First-principles data

## vacuum-separated HfO2 (112) slab containing 8 cation planes and constructed from the tetragonal structure (space group P42/nmc), indices based on a 3.6 × 3.6 × 5.2 Å unit cell, 2×1 in-plane supercell, no adsorbates
one-shot HSE06 on r²SCAN+rVV10 orbitals and geometries results
remark: not checked against measurements; it may have no barrier to the lower form; only metastable; the k-mesh can miss a band edge
electron affinity (EA) based on the bulk conduction band edge, averaged over the top and bottom surfaces: 1.62 eV

## freestanding ZrO2 membrane with (100) faces and 6 cation layers, derived from the polar oIII polymorph (Pca2_1), ε_biaxial = +3%, bare slab, polar axis ∥ [001]
HSE06 on r²SCAN+rVV10 geometries results
remark: not checked against measurements; it may have no barrier to the lower form; only metastable; the k-mesh can miss a band edge
electron affinity from the bulk band edge for the surface with the higher vacuum level: 3.00 eV
electron affinity from the bulk CBM at the surface with the lower vacuum level: 2.86 eV

## freestanding (001)-oriented monoclinic Hf0.5Zr0.5O2 (P21/c) thin film with a thickness of 4 cation layers, alternating Hf and Zr planes, bare surfaces
HSE06 on r²SCAN+rVV10 geometries results
remark: not checked against measurements; the k-mesh can miss a band edge
electron affinity from the bulk band edge for the surface with the higher vacuum level: 3.04 eV
electron affinity from the bulk CBM at the surface with the lower vacuum level: 3.00 eV